Relaxed structures from a DFT study of Ge on B's site at the As core of the 90° Shockley partial in BAs (F-43m)

They can include metastable forms and reference structures, such as a clean host or a free molecule. Learned potentials proposed many of the starting structures, and made any amorphous part.

The defect in the dipole's cell (As288B287Ge, charge +1), relaxed in r2SCAN:
576
Lattice="16.5858 -16.6472 0.0114 18.557 16.6472 -0.0169 0 0 13.5337" pbc="T T T"
As 17.337 -14.204 0.022
B 19.247 -13.495 0.022
As 13.296 -11.439 0.015
As 19.158 -11.424 0.015
B 15.247 -10.736 0.017
B 21.074 -10.704 0.011
As 15.208 -8.654 0.013
As 21.043 -8.652 0.008
As 9.303 -8.637 0.016
B 17.165 -7.967 0.013
As 17.178 -5.893 0.012
As 22.988 -5.921 0.004
B 24.934 -5.265 0.02
B 7.257 -5.163 0.009
B 13.27 -5.168 0.008
B 19.14 -5.21 0.009
As 24.965 -3.214 0.03
As 7.19 -3.072 0.002
As 13.343 -3.084 0.009
As 19.213 -3.14 0.01
B 21.18 -2.469 0.003
B 3.215 -2.426 0.023
B 15.356 -2.414 0.01
As 15.568 -0.341 0.023
B 17.551 0.35 0.005
B 0.99 0.356 0.031
As 17.777 2.422 0.01
As 30.022 2.369 0.013
As 6.493 2.488 0.005
As 12.06 2.553 0.024
Ge 25.803 2.995 0.019
B 19.763 3.12 0.007
B 31.957 3.13 0.009
B 13.996 3.177 0.009
As 14.073 5.226 0.009
As 19.878 5.196 0.007
As 25.853 5.365 0.012
B 16.016 5.903 0.006
B 21.86 5.883 0.009
B 27.882 5.897 0.003
As 10.252 7.974 -0.007
As 16.05 7.962 0.006
As 21.899 7.969 0.006
B 12.19 8.634 0.015
B 17.991 8.66 0.003
B 23.867 8.669 0.01
As 12.184 10.672 0.032
As 17.976 10.731 0.001
As 23.856 10.764 0.003
B 14.105 11.369 -0.003
B 19.912 11.434 0
As 19.839 13.51 0
B 15.945 14.176 -0.008
B 26.908 -2.587 0.104
As 2.992 -0.336 0.064
B 6.743 0.395 0.076
B 11.603 0.57 0.296
As 27.224 -0.595 0.402
B 9.95 0.565 0.992
As 29.501 -0.558 1.545
As 9.326 2.54 1.525
B 10.285 -5.117 1.649
As 10.305 -3.001 1.589
B 7.365 5.965 1.642
As 14.423 -14.214 1.711
B 16.346 -13.499 1.713
As 16.245 -11.427 1.708
As 22.043 -11.398 1.692
B 12.27 -10.776 1.707
B 18.179 -10.73 1.706
As 12.244 -8.663 1.7
As 18.141 -8.66 1.703
As 23.933 -8.653 1.678
B 14.219 -7.966 1.707
B 20.082 -7.965 1.701
B 25.876 -8.007 1.695
B 8.294 -7.948 1.713
As 25.874 -5.98 1.705
As 14.232 -5.872 1.707
As 20.095 -5.902 1.701
As 8.292 -5.825 1.698
B 16.214 -5.195 1.706
B 22.045 -5.225 1.697
As 22.107 -3.159 1.7
As 4.243 -3.097 1.717
As 16.291 -3.115 1.709
B 29.704 -2.584 1.697
B 24.063 -2.501 1.716
B 6.2 -2.362 1.729
B 12.387 -2.351 1.683
B 18.279 -2.432 1.702
As 18.466 -0.358 1.696
As 24.228 -0.417 1.692
B 20.465 0.334 1.676
B 33.238 0.347 1.684
B 14.691 0.365 1.726
As 14.892 2.44 1.704
As 20.696 2.408 1.708
As 3.645 2.455 1.706
B 28.942 2.993 1.724
B 16.852 3.126 1.704
B 22.719 3.079 1.727
B 5.521 3.194 1.687
B 11.176 3.305 1.685
As 28.839 5.132 1.701
As 16.958 5.197 1.699
As 22.844 5.176 1.697
As 11.203 5.307 1.693
B 13.14 5.933 1.698
B 18.92 5.893 1.699
B 24.84 5.883 1.747
As 13.158 7.969 1.705
As 18.961 7.969 1.696
As 24.867 7.994 1.718
B 15.088 8.654 1.698
B 20.919 8.667 1.697
As 15.074 10.708 1.698
As 20.908 10.75 1.695
B 16.993 11.417 1.692
B 22.861 11.464 1.697
As 16.922 13.485 1.686
B 18.831 14.2 1.69
As 18.623 16.291 1.697
B 27.804 -5.324 1.754
As 27.8 -3.296 1.799
As 12.726 -0.282 1.768
B 3.966 0.377 1.768
As 6.034 -0.264 1.867
B 26.205 0.231 1.966
As 26.864 2.223 1.965
As 9.845 -0.236 3.027
B 8.35 3.276 3.247
B 9.405 -2.295 3.29
As 32.287 -0.386 3.343
B 30.248 0.31 3.319
As 8.331 5.297 3.313
As 17.341 -14.203 3.404
B 19.249 -13.49 3.406
As 13.294 -11.444 3.399
As 19.157 -11.425 3.398
B 15.246 -10.739 3.397
B 21.076 -10.722 3.391
As 9.283 -8.673 3.4
As 15.209 -8.658 3.396
As 21.04 -8.668 3.39
B 17.167 -7.969 3.395
B 22.971 -7.986 3.377
B 11.255 -7.948 3.387
As 17.182 -5.894 3.394
As 22.971 -5.949 3.387
As 11.259 -5.829 3.369
B 24.913 -5.326 3.392
B 13.255 -5.158 3.398
B 19.143 -5.206 3.392
B 7.308 -5.102 3.4
As 24.924 -3.31 3.401
As 30.644 -3.212 3.408
As 13.308 -3.062 3.407
As 19.219 -3.135 3.391
As 7.298 -2.967 3.393
B 21.183 -2.452 3.388
B 3.197 -2.43 3.401
B 15.338 -2.408 3.405
As 21.341 -0.377 3.376
As 2.974 -0.339 3.415
As 15.547 -0.335 3.442
B 23.295 0.296 3.353
B 0.998 0.358 3.39
B 11.787 0.396 3.443
B 17.554 0.351 3.413
As 17.778 2.423 3.399
As 23.704 2.354 3.421
As 30.008 2.386 3.395
As 12.022 2.481 3.372
As 6.471 2.557 3.393
B 13.97 3.141 3.392
B 19.763 3.118 3.399
B 31.955 3.123 3.385
As 25.848 5.135 3.439
As 14.06 5.207 3.389
As 19.884 5.197 3.389
B 27.845 5.846 3.4
B 16.008 5.89 3.39
B 21.871 5.884 3.392
B 10.25 5.967 3.376
As 10.252 7.99 3.388
As 16.045 7.954 3.388
As 21.909 7.978 3.388
B 12.194 8.635 3.4
B 17.986 8.655 3.388
B 23.881 8.695 3.401
As 12.19 10.666 3.421
As 17.971 10.726 3.384
As 23.883 10.8 3.388
B 14.102 11.381 3.395
B 19.906 11.429 3.384
As 19.83 13.504 3.38
B 15.941 14.179 3.376
B 26.826 -2.616 3.515
B 25.813 3.008 3.53
B 6.925 0.563 3.693
As 26.508 -0.626 3.835
B 8.569 0.557 4.402
As 24.214 -0.576 4.938
As 9.187 2.521 4.926
As 10.291 -3.003 5.04
B 33.228 0.346 5.047
B 7.373 5.952 5.03
As 14.412 -14.216 5.093
B 16.341 -13.505 5.096
As 16.24 -11.431 5.092
As 22.041 -11.39 5.091
B 12.289 -10.746 5.089
B 18.176 -10.735 5.09
As 12.257 -8.65 5.079
As 18.137 -8.665 5.087
As 23.937 -8.656 5.065
B 8.289 -7.961 5.092
B 14.226 -7.958 5.085
B 20.077 -7.974 5.082
B 25.874 -7.991 5.088
As 25.874 -5.963 5.097
As 14.24 -5.871 5.083
As 20.086 -5.915 5.084
As 8.29 -5.839 5.086
B 27.811 -5.316 5.126
B 16.221 -5.194 5.085
B 22.03 -5.248 5.078
B 10.276 -5.122 5.066
As 22.076 -3.2 5.08
As 4.223 -3.116 5.085
As 16.303 -3.118 5.087
B 24.016 -2.588 5.077
B 29.662 -2.51 5.087
B 6.158 -2.365 5.082
B 18.29 -2.428 5.084
B 12.337 -2.347 5.12
As 18.486 -0.354 5.093
As 29.483 -0.415 5.055
B 20.466 0.345 5.075
B 3.847 0.374 5.119
B 14.573 0.371 5.146
As 14.875 2.439 5.093
As 20.719 2.416 5.085
As 3.643 2.462 5.087
B 16.846 3.122 5.087
B 22.739 3.099 5.087
B 28.963 3.091 5.1
B 5.526 3.214 5.09
B 11.125 3.176 5.059
As 11.174 5.234 5.063
As 16.957 5.196 5.082
As 22.844 5.182 5.085
As 28.885 5.178 5.085
B 13.118 5.899 5.081
B 18.921 5.889 5.081
B 24.842 5.863 5.102
As 13.146 7.947 5.088
As 18.96 7.965 5.079
As 24.87 7.973 5.087
B 15.083 8.637 5.079
B 20.918 8.659 5.08
As 15.074 10.691 5.077
As 20.904 10.742 5.075
B 16.992 11.416 5.075
B 22.853 11.452 5.077
As 16.925 13.488 5.07
B 18.838 14.201 5.072
As 18.636 16.292 5.06
As 27.802 -3.288 5.164
As 5.799 -0.284 5.172
As 12.494 -0.259 5.242
As 26.99 2.348 5.194
B 27.53 0.301 5.329
As 8.675 -0.266 6.405
B 9.135 -2.326 6.664
As 21.421 -0.383 6.731
As 32.362 -0.377 6.748
B 23.474 0.301 6.704
B 30.418 0.303 6.716
As 23.746 2.37 6.746
B 8.347 3.256 6.66
As 8.323 5.281 6.716
As 17.342 -14.203 6.788
B 19.25 -13.494 6.789
As 13.295 -11.439 6.782
As 19.159 -11.424 6.782
B 15.247 -10.735 6.784
B 21.075 -10.704 6.777
As 9.284 -8.673 6.783
As 15.208 -8.654 6.78
As 21.044 -8.652 6.775
B 11.259 -7.96 6.768
B 17.166 -7.966 6.779
B 22.98 -7.968 6.76
As 11.273 -5.852 6.75
As 17.181 -5.89 6.779
As 22.987 -5.921 6.771
B 24.933 -5.266 6.787
B 7.256 -5.166 6.776
B 13.266 -5.174 6.775
B 19.144 -5.205 6.776
As 24.964 -3.217 6.798
As 30.645 -3.228 6.762
As 7.19 -3.074 6.769
As 13.341 -3.087 6.776
As 19.221 -3.132 6.777
B 21.193 -2.453 6.769
B 3.214 -2.424 6.79
B 15.355 -2.415 6.776
As 2.992 -0.335 6.83
As 15.569 -0.341 6.79
B 0.992 0.356 6.797
B 6.743 0.395 6.843
B 17.553 0.35 6.772
As 17.784 2.422 6.776
As 30.01 2.377 6.782
As 6.493 2.488 6.772
As 12.058 2.553 6.79
B 25.816 3.019 6.802
B 19.774 3.118 6.774
B 31.951 3.131 6.776
B 13.992 3.177 6.776
As 25.849 5.138 6.783
As 14.072 5.226 6.776
As 19.884 5.194 6.774
B 10.249 5.944 6.752
B 16.015 5.903 6.772
B 21.867 5.878 6.776
B 27.842 5.85 6.771
As 10.252 7.973 6.76
As 16.05 7.963 6.772
As 21.902 7.964 6.773
B 12.191 8.631 6.782
B 17.989 8.661 6.769
B 23.871 8.66 6.777
As 12.185 10.668 6.799
As 17.975 10.731 6.767
As 23.858 10.758 6.769
B 14.105 11.37 6.762
B 19.911 11.435 6.767
As 19.839 13.511 6.767
B 15.943 14.178 6.759
B 26.907 -2.591 6.874
B 11.601 0.57 7.063
As 27.215 -0.598 7.176
B 9.949 0.565 7.759
As 29.497 -0.56 8.311
As 9.325 2.54 8.293
As 23.933 -8.653 8.445
B 10.282 -5.12 8.415
As 10.304 -3.003 8.355
B 12.386 -2.352 8.449
As 24.232 -0.416 8.449
B 20.476 0.339 8.435
B 33.24 0.347 8.447
B 7.365 5.965 8.409
As 14.43 -14.213 8.47
B 16.35 -13.498 8.476
As 16.246 -11.426 8.473
As 22.043 -11.398 8.459
B 12.266 -10.778 8.472
B 18.18 -10.73 8.472
As 12.242 -8.666 8.465
As 18.142 -8.659 8.469
B 8.291 -7.957 8.474
B 14.217 -7.966 8.472
B 20.083 -7.964 8.467
B 25.876 -8.008 8.462
As 25.874 -5.982 8.472
As 14.232 -5.873 8.472
As 20.096 -5.901 8.467
As 8.291 -5.832 8.462
B 27.805 -5.329 8.52
B 16.215 -5.194 8.472
B 22.045 -5.223 8.464
As 22.109 -3.158 8.465
As 4.243 -3.096 8.482
As 16.292 -3.115 8.475
B 29.704 -2.587 8.463
B 24.062 -2.499 8.482
B 6.199 -2.361 8.495
B 18.282 -2.429 8.467
As 18.474 -0.356 8.459
As 12.725 -0.283 8.534
B 3.966 0.377 8.534
B 14.69 0.365 8.492
As 26.738 2.31 8.515
As 14.89 2.44 8.468
As 20.732 2.409 8.457
As 3.646 2.455 8.473
B 28.887 2.988 8.466
B 16.85 3.126 8.465
B 22.772 3.077 8.458
B 5.522 3.194 8.454
B 11.175 3.305 8.451
As 28.836 5.125 8.459
As 16.958 5.198 8.464
As 22.854 5.169 8.463
As 11.202 5.307 8.46
B 24.855 5.84 8.481
B 13.14 5.933 8.465
B 18.92 5.894 8.462
As 13.158 7.968 8.472
As 18.961 7.969 8.461
As 24.876 7.964 8.467
B 15.088 8.654 8.464
B 20.919 8.666 8.46
As 15.074 10.707 8.463
As 20.908 10.75 8.46
B 16.993 11.417 8.458
B 22.86 11.465 8.458
As 16.923 13.484 8.452
B 18.832 14.2 8.456
As 18.624 16.291 8.462
As 27.802 -3.304 8.562
As 6.034 -0.264 8.633
B 26.191 0.276 8.697
As 9.845 -0.236 9.793
B 8.35 3.276 10.015
B 22.971 -7.986 10.144
As 11.26 -5.828 10.134
B 9.405 -2.295 10.056
As 21.342 -0.377 10.139
As 32.293 -0.388 10.106
B 23.297 0.296 10.112
B 30.255 0.305 10.077
As 30.016 2.385 10.121
As 12.022 2.481 10.138
B 19.762 3.118 10.139
B 31.96 3.123 10.133
As 8.331 5.297 10.08
B 21.871 5.884 10.149
B 10.25 5.967 10.144
As 21.909 7.979 10.149
B 23.88 8.696 10.144
As 23.882 10.801 10.144
B 19.907 11.429 10.15
As 19.83 13.503 10.146
B 15.944 14.177 10.141
As 17.341 -14.203 10.169
B 19.249 -13.49 10.173
As 13.295 -11.443 10.16
As 19.157 -11.426 10.164
B 15.247 -10.739 10.163
B 21.076 -10.722 10.158
As 9.284 -8.672 10.162
As 15.21 -8.658 10.161
As 21.04 -8.668 10.157
B 17.167 -7.969 10.161
B 11.256 -7.947 10.152
As 17.182 -5.894 10.16
As 22.971 -5.949 10.153
B 24.913 -5.326 10.158
B 13.255 -5.157 10.164
B 19.143 -5.206 10.158
B 7.308 -5.102 10.162
As 24.923 -3.311 10.164
As 30.648 -3.218 10.171
As 13.309 -3.062 10.173
As 19.219 -3.135 10.157
As 7.298 -2.967 10.158
B 21.183 -2.451 10.153
B 3.197 -2.43 10.166
B 15.338 -2.408 10.17
As 2.974 -0.339 10.181
As 15.547 -0.335 10.206
B 0.999 0.358 10.156
B 11.787 0.396 10.209
B 17.555 0.351 10.174
As 17.778 2.424 10.154
As 23.704 2.354 10.179
As 6.471 2.557 10.16
B 25.814 3.013 10.199
B 13.97 3.141 10.158
As 25.851 5.139 10.195
As 14.06 5.206 10.156
As 19.883 5.197 10.151
B 27.847 5.848 10.157
B 16.008 5.89 10.155
As 10.252 7.99 10.155
As 16.045 7.954 10.154
B 12.194 8.634 10.168
B 17.986 8.655 10.153
As 12.19 10.664 10.187
As 17.972 10.726 10.15
B 14.104 11.377 10.161
B 26.824 -2.615 10.267
B 6.925 0.563 10.46
As 26.518 -0.621 10.556
B 8.569 0.557 11.168
As 24.216 -0.576 11.696
As 27.136 2.273 11.742
As 9.188 2.521 11.693
As 23.937 -8.656 11.832
As 12.261 -8.645 11.844
B 20.077 -7.975 11.849
As 14.241 -5.87 11.849
As 8.292 -5.831 11.85
B 22.03 -5.248 11.844
B 10.278 -5.118 11.832
As 22.075 -3.2 11.845
As 10.292 -3 11.806
B 24.019 -2.587 11.841
B 29.67 -2.522 11.85
B 6.158 -2.366 11.848
B 18.288 -2.43 11.849
As 29.509 -0.435 11.813
B 20.457 0.339 11.836
B 33.229 0.345 11.812
As 20.682 2.415 11.833
B 16.848 3.122 11.848
B 22.685 3.101 11.816
B 29.031 3.099 11.836
B 11.126 3.175 11.826
As 11.174 5.234 11.83
As 16.956 5.196 11.847
As 28.894 5.188 11.841
B 13.119 5.898 11.848
B 18.92 5.889 11.844
B 24.826 5.909 11.833
B 7.373 5.952 11.797
As 18.96 7.965 11.844
As 24.861 8.006 11.835
B 15.083 8.636 11.846
B 20.918 8.66 11.843
As 15.075 10.69 11.845
As 20.903 10.742 11.84
B 16.992 11.415 11.842
B 22.853 11.45 11.839
As 16.926 13.487 11.836
B 18.839 14.2 11.838
As 18.637 16.292 11.826
As 14.409 -14.218 11.853
B 16.338 -13.505 11.861
As 16.24 -11.432 11.858
As 22.041 -11.39 11.858
B 12.296 -10.741 11.853
B 18.176 -10.735 11.857
As 18.136 -8.665 11.854
B 8.293 -7.951 11.852
B 14.229 -7.956 11.851
B 25.874 -7.991 11.855
As 25.874 -5.962 11.864
As 20.085 -5.916 11.85
B 27.81 -5.312 11.89
B 16.221 -5.194 11.851
As 27.802 -3.282 11.924
As 4.223 -3.116 11.85
As 16.301 -3.118 11.853
B 12.339 -2.345 11.886
As 18.479 -0.356 11.857
As 5.799 -0.284 11.939
B 3.846 0.373 11.886
B 14.574 0.371 11.912
As 14.877 2.439 11.858
As 3.642 2.461 11.855
B 5.525 3.214 11.857
As 22.834 5.19 11.85
As 13.146 7.947 11.855
As 12.494 -0.258 12.008
B 27.568 0.252 12.052
As 8.675 -0.265 13.172
B 9.136 -2.325 13.431
B 8.347 3.256 13.427
B 22.98 -7.968 13.527
B 11.274 -7.942 13.534
As 11.279 -5.84 13.517
As 30.647 -3.231 13.53
As 21.387 -0.409 13.501
As 32.367 -0.379 13.515
B 23.419 0.242 13.474
B 30.424 0.296 13.48
As 23.506 2.297 13.51
As 8.323 5.281 13.483
B 10.249 5.944 13.519
